With RPBE//r²SCAN+rVV10, we obtain for the reaction H2O(g) + Cl* → OH* + HCl(g) (exchange with a surface group; the molecule's H atom bonds to the surface group's Cl atom, and the rest of the molecule stays on the surface) at a surface Al atom on otherwise clean AlN(11-20) surface (a neighbouring N bears H, 1.07 nm² cell) (remark: not checked against measurements) an adsorption energy E_ads of the reactant (negative = exothermic) of -1.41 eV and a ΔE_rxn (separated reactants → separated products) of 0.37 eV. With HSE06-D3(BJ)//r²SCAN+rVV10, we obtain for the reaction O-H* + TiCl4 → O-TiCl3* + HCl (first ligand exchange) on Si0.5Ge0.5(100), with OH on each dimer's Si and H on its Ge, on alternate sides of the row (1.22 nm² cell) (remark: not checked against measurements; one random arrangement of the alloy) an E_ads before reaction (negative = bound) of -0.99 eV, a ΔE_rxn from the separated reactants to the separated products of -0.61 eV, an overall reaction energy at the best site found, separated reactants to separated products of -0.67 eV, a reaction energy ΔE, separated reactants → adsorbed products (before desorption) of -0.83 eV and a desorption energy E_des (gaseous product) of 0.21 eV. Calculations on the reaction O-Sn(NMe2)3* + H2S → O-Sn(NMe2)2(SH)* + HNMe2 (co-reactant's ligand exchange; following O-H* + Sn(NMe2)4 → O-Sn(NMe2)3* + HNMe2; the grafted Sn is bonded to one O of the surface) on α-cristobalite SiO2(101) slab with 4.9 single Si–OH groups per square nanometer of surface (1.63 nm² cell) with r²SCAN+rVV10 (remark: not checked against measurements) yield an adsorption energy E_ads of the reactant (negative = exothermic) of -0.55 eV, a ΔE_rxn (separated reactants → separated products) of -0.66 eV, a ΔE (separated reactants → adsorbed products, before desorption) of -0.85 eV and a desorption energy of the gaseous byproduct of 0.19 eV. With r²SCAN+rVV10, we obtain for the reaction SiHCl3(g) → SiCl3* + H* (dissociative adsorption) at facing atoms of two dimer rows (bare Si and bare Si) on (2×1) Si(001) at zero adsorbate coverage (2.36 nm² cell) (remark: not checked against measurements; a bare dimer is flat rather than buckled in some state) an adsorption energy E_ads of the reactant (negative = exothermic) of -0.43 eV and a final-state energy referenced to the separated reactants of -2.24 eV.